GeBi₂Sb₂I₂ (R3̄m, no. 166) (ε_biax = -0.8% in the (0001) plane) was studied in rev-vdW-DF2, where its lattice constant a equals 4.339 Å, its lattice constant c equals 42.82 Å, its density equals 7.050 g/cm³, its mean distance to the nearest neighbour equals 3.095 Å, its shortest distance from Ge to its first shell of neighbours equals 2.982 Å and its longest distance from Ge to its first shell of neighbours equals 2.982 Å.

Within LDA, a sheet of Sn2SeS (on the lattice of Ge2SeS) is found to have an electron affinity of 3.4 eV.

Within PBE+D3(BJ), TiSeS (P3̄m1, no. 164) is found to have a lattice constant a of 3.411 Å, a lattice constant c of 11.40 Å, a density of 4.595 g/cm³, a mean distance to the nearest neighbour of 2.475 Å, a shortest distance from Se to its first shell of neighbours of 2.529 Å and a longest distance from Se to its first shell of neighbours of 2.529 Å.

Within PET-MAD-S 1.6 (machine-learned potential), CsHg4As3 (P4/mmm) is found to have an elastic constant C44 of 8.50 GPa, a Poisson's ratio (Hill average) of 0.324, a longitudinal speed of sound in a polycrystal of 2.092 km/s, a transverse speed of sound in a polycrystal of 1.068 km/s and an elastic Debye temperature of 116.1 K.

YSc₂In₂N₅ (I4/mmm, no. 139) was studied in GGA-PBE, where its energy relative to the I4mm order equals -9.109 meV/atom.

Within GGA-PBEsol, LiAlPtSn (F4̄3m, no. 216) is found to have an elastic constant C44 of 33.32 GPa, a Poisson's ratio (Hill average) of 0.406, a longitudinal speed of sound in a polycrystal of 3.916 km/s, a transverse speed of sound in a polycrystal of 1.558 km/s and an elastic Debye temperature of 208.6 K.

Ge2SiC (P-6m2) was studied in LDA, where its formation energy equals 1.3 eV/atom.

Sr2Mn2ZnAs3 (I4mm) was studied in SevenNet-0 (machine-learned potential) (remark: not the ground state), where its formation energy equals -0.4 eV/atom.

Within MACE-MPA-0 (machine-learned potential), Al₆C₃N₂ (R3̄m, no. 166) is found to have a formation energy of -0.5 eV/atom.

Pd2In (P63/mmc) (at 6 GPa) was studied in WC, where its density of states within about 0.2 eV of the Fermi level equals 0.351 states/eV per atom.

Within GGA-PBEsol, Pb₄SSe₂Te (C2/m, no. 12) (uniaxial [010] strain of +2%) is found to have an energy relative to the unstrained cell of 1.954 meV/atom and a uniaxial stress, positive in tension of 1.104 GPa.

HgZnSe₂ (P4̄m2, no. 115) was studied in PET-OMat-S (machine-learned potential) (remark: doubtful: it includes the strain energy of another functional's geometry), where its formation energy equals -0.4 eV/atom.

MgZnO₂ (P4/mmm, no. 123) (uniaxial [100] strain of +1%) was studied in PET-OMAD-S (machine-learned potential) (remark: without LO-TO splitting), where its highest zone-center phonon frequency equals 510 cm-1.

Within GGA-PBEsol, HfTi₃Si₄ (Pm, no. 6) (ordered, space group Pm, 30% unlike pairs) (remark: doubtful: it includes the strain energy of another functional's geometry) is found to have a formation energy of -0.9 eV/atom.

Within revPBE, Pt₂Ag₂AlAs (P4mm, no. 99) (ε_biax = -1% in the (100) plane) is found to have a density of states within about 0.2 eV of the Fermi level of 0.541 states/eV per atom.

Zn₂HfSnO₆ (R3, no. 146) was studied in GGA-PBE, where its elastic constant C33 equals 180.7 GPa, its elastic constant C44 equals 71.39 GPa, its Poisson's ratio (Hill average) equals 0.246, its longitudinal speed of sound in a polycrystal equals 5.519 km/s, its transverse speed of sound in a polycrystal equals 3.204 km/s and its elastic Debye temperature equals 464.2 K.